Simulation summary

Sc3CP (Cmcm); PBEsol; bulk modulus 116 GPa
C6H14N4O4Te2 (P-1); r2SCAN+D3(BJ); length of lattice vector a 6.170 Å; b lattice parameter 7.797 Å; c-axis lattice parameter 8.601 Å; crystallographic density D_x 2.191 g cm⁻³; mean nearest-neighbour distance 1.173 Å; minimum distance from O to its nearest neighbors 1.210 Å
C14H12F4At2N2 (P2_1/c); LDA (remark: doubtful); harmonic mean of the directional hole effective masses 3.003 m₀
Sr2Ta2O7 (Cmc2_1), +3% (001) biaxial strain; r2SCAN (remark: doubtful); harmonic mean of the directional hole effective masses 1.938 m₀